Simulation summary

| Formula | Space group | Functional | Electron band mass [m0] |
|---|---|---|---|
| InScY₂N₄ | Pmm2, orthorhombic | DFT (r2SCAN) | 0.32 |